4H-SiC, complex formed by antisite carbon on the silicon sublattice and antisite silicon on the carbon sublattice (CSi–SiC), 4H polytype, charge 0, on the Si site with 4 C at 1.88 to 1.89 Å and the C site with 4 Si at 1.88 to 1.90 Å, atom: C with 3 C at 1.65 to 1.66 Å and 1 Si at 1.85 Å, part of the defect | r2SCAN ΔSCF (remark: such values missed their lab check) | C 1s BE shift referenced to the mean over C sites in the pristine host 2.30 eV | initial-state contribution to the C 1s core-level shift relative to the average over C sites in the perfect crystal 2.47 eV | core-hole screening component of the C 1s XPS chemical shift with respect to the mean over carbon sites in the defect-free crystal -0.17 eV
bare Ru(0001), C atom (bonded to H and 2 C, and to 2 Ru of the surface; one of 2 alike) of intact adsorbed (2,4-dimethylpentadienyl)(ethylcyclopentadienyl)ruthenium, coverage 0.99 per nm² | RPBE ΔSCF on r2SCAN+rVV10 geometries (remark: not checked against measurements; partly dissociated, with a bond stretched by over 18%) | core-level C 1s binding-energy shift (relative to C bonded to H, 2 C and Ru in gaseous Ru(EtCp)(dmpd), a mean over 2 such atoms, after adding the adsorbate-free surface's work function) -0.21 eV
a-InGaZnO4 functionalized with OH at 6.9 groups/nm², C atom (in C8H23N2Si; bonded to 3 H and C; one of 4 alike) of reacted SiH2(NEt2)2 (turned into C8H23N2Si (with H from the slab, on Ga and O)), coverage 0.43 per nm² | HSE06 ΔSCF on r2SCAN+rVV10 geometries (remark: not checked against measurements; one small patch, and a learned potential made the glass; the surface is metastable, as it has a lower form; other products may be lower) | core-level C 1s binding-energy shift relative to C bonded to 3 H and C in gaseous SiH2(NEt2)2 -0.32 eV
bare m-HfO2(-111) surface, C atom (bonded to 3 C and Pt) of intact adsorbed Pt(MeCp)Me3, coverage 0.76 per nm² | PBEsol ΔSCF on r2SCAN+rVV10 geometries (remark: not checked against measurements) | core-level C 1s binding-energy shift (relative to C bonded to 3 C and Pt in gaseous Pt(MeCp)Me3) -0.09 eV
hydroxylated wurtzite ZnO(0001), with 5.6 bridging OH per nm², C atom (in C5H7O2; bonded to 3 H and C; one of 2 alike) of reacted acetylacetone (enol) (split into C5H7O2 (on Zn) and H (on O)), coverage 0.92 per nm² | HSE06 ΔSCF on r2SCAN+rVV10 geometries (remark: not checked against measurements; the slab has an unscreened polarization field; other products may be lower) | C 1s core-level shift relative to C bonded to 3 H and C in gas-phase Hacac, averaged over 2 such atoms -2.02 eV
bare Ta(110) slab, C atom (in C10H8Mg; bonded to H and 2 C, and to Ta of the surface; one of 2 alike) of reacted MgCp2 (split into C10H8Mg (on Ta) and 2 × H (on Ta)), coverage 0.81 per nm² | r2SCAN ΔSCF on r2SCAN+rVV10 geometries (remark: not checked against measurements; other products may be lower) | core-level C 1s binding-energy shift (relative to C bonded to H, 2 C and Mg in gaseous MgCp2, after adding the adsorbate-free surface's work function) -1.20 eV | initial-state part of the C 1s shift (relative to C bonded to H, 2 C and Mg in gaseous MgCp2, after adding the adsorbate-free surface's work function) 1.61 eV | final-state (screening) part of the C 1s shift (relative to C bonded to H, 2 C and Mg in gaseous MgCp2, after adding the adsorbate-free surface's work function) -2.81 eV
amorphous SiO2 after drying, with 1.4 free OH/nm² and exposed, strained Si centers, C atom (bonded to 3 H and Hf, and to Si of the surface) of intact adsorbed HfCp2Me2, coverage 0.69 per nm² | r2SCAN ΔSCF on r2SCAN+rVV10 geometries (remark: not checked against measurements; one small patch, and a learned potential made the glass; the surface is metastable, as it has a lower form; partly dissociated, with a bond stretched by over 18%; at best metastable, as a reacted form is lower) | core-level C 1s binding-energy shift (relative to C bonded to 3 H and Hf in gaseous HfCp2Me2) 2.59 eV | initial-state part of the C 1s shift (relative to C bonded to 3 H and Hf in gaseous HfCp2Me2) 3.26 eV | final-state (screening) part of the C 1s shift (relative to C bonded to 3 H and Hf in gaseous HfCp2Me2) -0.67 eV
amorphous Si2N2O with 1.7 NH2, 3.4 OH and 3.4 NH per nm², C atom (bonded to 3 F and C; one of 2 alike) of intact adsorbed hexafluoroacetylacetone (enol), coverage 0.85 per nm² | PBEsol ΔSCF on r2SCAN+rVV10 geometries (remark: not checked against measurements; one small patch, and a learned potential made the glass; the surface is metastable, as it has a lower form; at best metastable, as a reacted form is lower) | core-level shift of C 1s with respect to the C bonded to 3 F and C in gaseous hexafluoroacetylacetone, averaged over 2 such atoms -1.63 eV
(110) surface of molybdenum with a 2×1 superstructure of oxygen in threefold hollows at half-monolayer coverage, C atom (bonded to O and 2 C; one of 2 alike) of intact adsorbed acetylacetone (enol), coverage 0.89 per nm² | PBEsol ΔSCF on r2SCAN+rVV10 geometries (remark: not checked against measurements; at best metastable, as a reacted form is lower) | core-level C 1s binding-energy shift (relative to C bonded to O and 2 C in gaseous Hacac, C-O 1.25 Å, C-C 1.43 to 1.50 Å, after adding the adsorbate-free surface's work function) -1.72 eV
clean β-Si3N4(0001) surface, C atom (bonded to F and 2 C, and to N of the surface) of intact adsorbed hexafluorobutadiene, coverage 0.67 per nm² | PBEsol ΔSCF on r2SCAN+rVV10 geometries (remark: not checked against measurements; the surface is metastable, as it has a lower form; at best metastable, as a reacted form is lower) | C 1s XPS binding-energy shift vs. the C with 2 C and F neighbors in gas-phase C4F6 0.67 eV
pristine TiN(100), C atom (in C3H10NSi; bonded to 3 H and Si; one of 3 alike) of the adsorbed product of the step SiMe3(NHSiMe3) → SiMe3* + NHSiMe3*, coverage 0.86 per nm² | PBEsol ΔSCF on r2SCAN+rVV10 geometries (remark: not checked against measurements; the program warned about the relaxation's electronic state; the product may have lower forms; the hole is probably overscreened in this small cell; a charge-transfer final state, so the main line may lie higher) | core-level C 1s binding-energy shift (relative to C bonded to 3 H and Si in gaseous SiMe3(NHSiMe3), after adding the adsorbate-free surface's work function) -1.31 eV
bare, unpassivated amorphous Al2O3, C atom (bonded to 2 C and N) of intact adsorbed aniline, coverage 0.90 per nm² | PBEsol ΔSCF on r2SCAN+rVV10 geometries (remark: not checked against measurements; one small patch, and a learned potential made the glass) | ΔBE(C 1s) vs. C bonded to N and 2 C in C6H5NH2(g) 0.75 eV
bare Cu(100) slab, C atom (bonded to O and 2 C, and to Cu of the surface; C-O 1.44 Å, C-C 1.47 to 1.51 Å, C-surface Cu 2.00 Å) of intact adsorbed hexafluoroacetylacetone (enol), coverage 0.99 per nm² | RPBE ΔSCF on r2SCAN+rVV10 geometries (remark: not checked against measurements) | core-level C 1s binding-energy shift (relative to C bonded to O and 2 C in gaseous Hhfac, 1.31, 1.36 and 1.52 Å from its heavy neighbours, after adding the adsorbate-free surface's work function) -4.21 eV
clean Si(100)-p(2×2) surface with asymmetric dimers, C atom (bonded to N and 3 C) of intact adsorbed Ta(NtBu)(NEt2)3, coverage 0.42 per nm² | PBEsol ΔSCF on r2SCAN+rVV10 geometries (remark: not checked against measurements; at best metastable, as a reacted form is lower) | core-level C 1s binding-energy shift (relative to C bonded to N and 3 C in gaseous Ta(NtBu)(NEt2)3) 0.40 eV
chlorinated rutile TiO2(110), with 2.6 terminal Cl and 2.6 bridging Cl per nm², C atom (bonded to 3 H and C) of intact adsorbed EtSH, coverage 0.87 per nm² | r2SCAN ΔSCF on r2SCAN+rVV10 geometries (remark: not checked against measurements) | ΔEB(C 1s) relative to C bonded to 3 H and C in C2H5SH(g) -0.22 eV | initial-state part of the C 1s shift (relative to C bonded to 3 H and C in gaseous EtSH) 1.08 eV | final-state (screening) part of the C 1s shift (relative to C bonded to 3 H and C in gaseous EtSH) -1.30 eV
0.25 ML O(fcc)/Ir(111)-(2×2), C atom (bonded to H and 2 C, and to Ir of the surface; one of 4 alike) of intact adsorbed aniline, coverage 0.98 per nm² | PBEsol ΔSCF on r2SCAN+rVV10 geometries (remark: not checked against measurements; a bond of the surface opens) | core-level C 1s binding-energy shift (relative to C bonded to H and 2 C in gaseous aniline, a mean over 4 such atoms, after adding the adsorbate-free surface's work function) 0.25 eV
monoclinic ZrO2 in P21/c, C on O's site next to Ti on Zr's site, charge -2, on the O site with 4 Zr at 2.15 to 2.27 Å, atom: C with 1 Ti at 1.90 Å and 3 Zr at 2.17 to 2.22 Å, part of the defect | HSE06 ΔSCF on r2SCAN geometries (remark: such values missed their lab check) | C 1s core-level binding energy shift relative to interstitial C in charge state +4 -12.00 eV
rutile SnO2(110) hydroxylated to 4.7 terminal OH and 4.7 bridging OH per nm², C atom (in C2H5O; bonded to 3 H and C) of the adsorbed product of the step OH* + EtOH → OEt* + H2O, coverage 0.78 per nm² | r2SCAN ΔSCF on r2SCAN+rVV10 geometries (remark: not checked against measurements; the product may have lower forms) | ΔEB(C 1s) vs. CH3CH2OH(g) (C atom bonded to 3 H atoms and to C) -0.94 eV | initial-state part of the C 1s shift (relative to C bonded to 3 H and C in gaseous EtOH) 0.27 eV | final-state (screening) part of the C 1s shift (relative to C bonded to 3 H and C in gaseous EtOH) -1.21 eV
SiO2 on 4H-SiC(11-20), C atom (bonded to 4 Si at 1.88 Å; 3.1 Å from the defect's centre; 3.7 Å into the 4H-SiC from the interface) at a C vacancy (charge 0; 6.9 Å into the 4H-SiC from the interface) in a stack | PBEsol ΔSCF on HSE06 geometries (remark: atoms' shifts narrowly missed their lab check; one small model of the interface) | EB(C 1s, with defect) − EB(C 1s, same atom without defect) -0.12 eV | initial-state part of the defect-induced C 1s BE shift (same atom, with vs. without the defect) -0.03 eV | screening part of the defect-induced C 1s core-level shift (same atom, with vs. without the defect) -0.09 eV
a-Ta2O5 functionalized with OH at 4.7 groups/nm², C atom (in C7H12NOZr; bonded to 3 H and N; one of 2 alike) of the adsorbed product of the step O-Zr(C5H5)(NMe2)2* + H2O → O-Zr(C5H5)(NMe2)(OH)* + HNMe2 (earlier: ZrCp(NMe2)3 binds at O-H and loses NMe2 as HNMe2), coverage 0.79 per nm² | r2SCAN ΔSCF on r2SCAN+rVV10 geometries (remark: not checked against measurements; one small patch, and a learned potential made the glass; the surface is metastable, as it has a lower form; the product may have lower forms) | C 1s core-level shift (CLS) referenced to C with 3 H and one N as bonded neighbors in an isolated ZrCp(NMe2)3 molecule -0.34 eV | initial-state part of the C 1s shift (relative to C bonded to 3 H and N in gaseous ZrCp(NMe2)3) 0.40 eV | screening contribution to the C 1s CLS vs. C bonded to 3 H and N in gas-phase cyclopentadienyl tris(dimethylamido)zirconium -0.74 eV
bare bixbyite Y2O3(111), C atom (in C5H7O2; bonded to H and 2 C) of reacted acetylacetone (enol) (split into C5H7O2 (on Y) and H (on O)), coverage 0.52 per nm² | r2SCAN ΔSCF on r2SCAN+rVV10 geometries (remark: not checked against measurements; other products may be lower) | C 1s binding energy shift relative to C bonded to H and 2 C in gas-phase acetylacetone -0.76 eV | initial-state part of the C 1s shift (relative to C bonded to H and 2 C in gaseous Hacac) 0.47 eV | final-state (screening) part of the C 1s shift (relative to C bonded to H and 2 C in gaseous Hacac) -1.23 eV
bare AlN(10-10), C atom (bonded to 2 H, C and Ga, and to Al of the surface) of intact adsorbed GaEt3, coverage 1.08 per nm² | PBEsol ΔSCF on r2SCAN+rVV10 geometries (remark: not checked against measurements; at best metastable, as a reacted form is lower) | CLS of C 1s relative to C bonded to 2 H, C and Ga in triethylgallium vapour -0.46 eV
clean NiSi(010) (Pnma setting, b the shortest axis), C atom (bonded to O and Co, and to Si of the surface) of intact adsorbed dicobalt hexacarbonyl tert-butylacetylene, coverage 0.44 per nm² | PBEsol ΔSCF on r2SCAN+rVV10 geometries (remark: not checked against measurements; the thin slab distorts; the surface is metastable, as it has a lower form; partly dissociated, with a bond stretched by over 18%; a bond of the surface opens) | core-level C 1s binding-energy shift (relative to C bonded to O and Co in gaseous CCTBA, a mean over 6 such atoms, after adding the adsorbate-free surface's work function) -3.12 eV
Si0.5Ge0.5(100) with Si–OH and Ge–H on every dimer, alternating sides along the dimer row, C atom (in C4F6; bonded to F and 2 C, and to Ge of the surface) of reacted hexafluorobutadiene (inserted into a surface Ge-Si bond), coverage 0.82 per nm² | HSE06 ΔSCF on r2SCAN+rVV10 geometries (remark: not checked against measurements; one random arrangement of the alloy; other products may be lower) | C 1s XPS binding-energy shift vs. the C with 2 C and F neighbors in gas-phase C4F6 -2.54 eV